At the r²SCAN level, trigonal LaCuCr3O8 (space group P3m1) shows a largest spin moment on one atom of 2.480 μB.

At the PBEsol level, Ni6BAs2 (space group P-62m) (on the lattice of Ni6BSi2) shows a mean distance to the nearest neighbour of 2.204 Å and a mean distance from the As site to its 9 nearest neighbours of 2.356 Å.

At the HSE06@PBE level, cubic Rb2SiF6 (space group Fm-3m) (on the lattice of K2SiF6) shows a computed smallest direct gap of 10.22 eV.

At the PET-OMat-S (machine-learned potential) level, rhombohedral ZrTaCSi (space group R3m) (remark: without LO-TO splitting) shows a highest zone-center phonon frequency of 619 cm-1.